{"compound": "ordered Ta0.5Nb0.5Bi", "space_group": "No. 25", "system": "+2% (010) biaxial strain, out-of-plane dimension fixed", "method": "HISS", "calculated band gap [eV]": 0.00}
{"compound": "Zr3N2S", "space_group": "No. 194", "method": "DFT-PBEsol", "lowest optical phonon at the zone centre (negative if imaginary) [cm⁻¹]": 84.97, "resistivity from phonons at 300 K (in the basal plane) [μΩ cm]": 35.37, "resistivity from phonons at 300 K (along c) [μΩ cm]": 31.30, "electron-phonon coupling constant λ": 0.350, "electrons' mean free path at 300 K [nm]": 7.067}
{"compound": "Hg2InAlI4 (mercury indium aluminum iodide)", "space_group": "No. 1", "system": "ε_biax = +0.75% in the (001) plane", "method": "DFT-PBEsol", "volume [Å³ per atom]": 37.1}
{"compound": "TiW2C2Si", "space_group": "No. 8", "method": "DFT-PBEsol", "lowest optical phonon at the zone centre (negative if imaginary) [cm⁻¹]": 139.6}
{"compound": "Pb5S2Se2Te", "space_group": "No. 160", "system": "-1% uniaxial strain parallel to [0001]", "method": "DFT-HSE06", "calculated band gap [eV]": 0.82}
{"compound": "BeHgCd2S4", "space_group": "R3m", "method": "r2SCAN-L", "hole mass (harmonic mean over directions) [m_e]": 0.395}
{"compound": "Ba2MnO3 (barium manganese oxide)", "space_group": "No. 71", "system": "using the Sr2MnO3 cell parameters", "method": "DFT (LDA)", "magnetic moment [μB per atom]": 0.52}
{"compound": "CaRuCu2 intermetallic", "space_group": "No. 160", "method": "PET-OMat-S (machine-learned potential)", "remark": "without LO-TO splitting", "highest zone-center phonon [cm⁻¹]": 243}
{"compound": "AsNbO4", "space_group": "No. 36", "method": "EV93", "electron effective mass [electron masses]": 1.92}
{"compound": "Pt", "space_group": "Fm-3m", "system": "+1.5% biaxial strain in the (111) plane", "method": "DFT-r2SCAN", "phonon-limited resistivity at 300 K [μΩ cm]": 10.5, "experiment": "unstrained Pt (Fm-3m): resistivity = 10.6 μΩ cm (bulk)"}
{"compound": "CaSnO3 (calcium tin oxide)", "space_group": "No. 63", "system": "+2% uniaxial strain parallel to [100]", "method": "DFT-r2SCAN", "remark": "without LO-TO splitting", "highest zone-center phonon [cm⁻¹]": 692}
{"compound": "Ba2Al2Se5 (barium aluminum selenide)", "space_group": "No. 164", "method": "SevenNet-l3i5+D3(BJ) (machine-learned potential)", "formation energy [eV per atom]": -1.25}
{"compound": "Zn3CdSeTe3", "space_group": "No. 25", "system": "using the MgZn3SeTe3 cell parameters", "method": "DFT-PBEsol", "remark": "doubtful", "mean electronic relative permittivity": 8.768, "long-wavelength refractive index (mean over directions)": 2.961}
{"compound": "AlGaTeS", "space_group": "No. 156", "system": "ε_biax = -2.4% in the (0001) plane", "method": "HSE06+D3(BJ)", "calculated band gap [eV]": 1.11}
{"compound": "CsCl-type RuTi", "system": "-4.5% uniaxial strain parallel to [111]", "method": "WC", "density of states within about 0.2 eV of the Fermi level [states/eV per atom]": 0.258, "mean Fermi velocity [10⁵ m/s]": 7.216}
{"compound": "Nb3Zr3SiAs2", "space_group": "No. 189", "method": "DFT-r2SCAN", "formation energy [eV per atom]": -0.85}